Computed values

GaAs, H at an interstitial site, charge 0, spin 1/2, about C3v symmetry, nucleus: Ga with 1 H at 1.68 Å and 3 As at 2.43 Å, 3.39 Å from the atom with the most spin; DD-PBE0 on HSE06 geometries (remark: this charge is never the stable one); net spin within the atom's Voronoi cell: 0.124 electrons
Si, substitutional B atom next to Fe at an interstitial site, charge 0, spin 3/2, about C3v symmetry, nucleus: Si with 1 B at 2.13 Å, 3 Si at 2.37 to 2.47 Å and 1 Fe at 2.56 Å, 2.56 Å from the atom with the most spin, mean of 3 alike; r2SCAN on HSE06 geometries; net spin within the atom's Voronoi cell: 0.012 electrons
4H-SiC (P63mc), Co on Si's site, 4H polytype, charge 0, spin 1/2, on the hexagonal site of Si, about Cs symmetry, nucleus: Si with 4 C at 1.88 to 1.89 Å, 3.12 Å from the atom with the most spin, mean of 3 alike; PBEsol on HSE06 geometries (remark: may be spin-contaminated); net spin within the atom's Voronoi cell: 0.017 electrons
low quartz (SiO$_2$), Si-site Hf next to the O self-interstitial, charge -1, spin 1/2, about C1 symmetry, nucleus: Si with 4 O at 1.59 to 1.63 Å, 2.96 Å from the atom with the most spin; DD-PBE0 on HSE06 geometries; net spin within the atom's Voronoi cell: -0.001 electrons
monoclinic HfO$_2$ (P2$_1$/c), Hf-site Y, charge +1, spin 1, about C1 symmetry, nucleus: Y with 7 O at 2.17 to 2.36 Å, part of the defect, 2.36 Å from the atom with the most spin; DD-PBE0 on HSE06 geometries (remark: a lower, rearranged state exists); net spin within the atom's Voronoi cell: -0.002 electrons
beta-Si$_3$N$_4$, Si-site Ta, charge 0, spin 1/2, about Cs symmetry, nucleus: Si with 4 N at 1.70 to 1.73 Å, 3.2 Å from the atom with the most spin; r2SCAN on HSE06 geometries; net spin within the atom's Voronoi cell: 0.007 electrons
HfZrO$_4$ (Pc), Hf-site Fe, polar orthorhombic phase, Hf and Zr in alternate (001) planes, charge 0, spin 3, about C1 symmetry, nucleus: Hf with 7 O at 2.02 to 2.31 Å, 4.0 Å from the atom with the most spin; r2SCAN on HSE06 geometries (remark: a lower, rearranged state exists); net spin within the atom's Voronoi cell: -0.009 electrons
anatase TiO$_2$, Ti-site Al next to an O vacancy, charge +2, spin 1/2, about C1 symmetry, nucleus: O with 3 Ti at 1.90 to 2.03 Å, 2.7 Å from the atom with the most spin; r2SCAN on HSE06 geometries (remark: the defect's images may have set the spin's place); net spin within the atom's Voronoi cell: 0.056 electrons
GaP, gallium–phosphorus divacancy, charge -1, spin 1/2, about Cs symmetry, nucleus: Ga with 4 P at 2.36 to 2.38 Å, 3.73 Å from the atom with the most spin, mean of 2 alike; DFT-HSE06 (remark: this charge is never the stable one); net spin within the atom's Voronoi cell: 0.008 electrons; s-projected spin magnetization within the atom's PAW sphere: 0.003 electrons; spin-up minus spin-down p occupation in the atom's PAW sphere: 0.004 electrons; d-orbital spin population in the atom's PAW sphere: 0.001 electrons
sapphire (Al$_2$O$_3$), oxygen divacancy, charge -1, spin 1/2, about Ci symmetry, nucleus: Al with 5 O at 1.88 to 1.98 Å, 2.86 Å from the atom with the most spin, mean of 2 alike; DFT-HSE06; net spin within the atom's Voronoi cell: 0.025 electrons; s-projected spin magnetization within the atom's PAW sphere: 0.004 electrons; spin-up minus spin-down p occupation in the atom's PAW sphere: 0.003 electrons; d-orbital spin population in the atom's PAW sphere: 0.002 electrons
Si$_2$N$_2$O (Cmc2$_1$), oxygen–silicon divacancy, charge 0, spin 1, about C1 symmetry, nucleus: Si with 1 O at 1.64 Å and 3 N at 1.71 to 1.74 Å, 4.55 Å from the atom with the most spin; PBEsol on HSE06 geometries (remark: the ground state is unsure); net spin within the atom's Voronoi cell: 0.018 electrons
hexagonal La2O3 (P-3m1), vacancy of O next to interstitial H, charge -2, spin 3/2, on the O site with 4 La at a mean 2.39 Å, about C3v symmetry, nucleus: La with 6 O at 2.41 to 2.78 Å, with the most spin; r2SCAN on HSE06 geometries (remark: the ground state is unsure); net spin within the atom's Voronoi cell: 0.434 electrons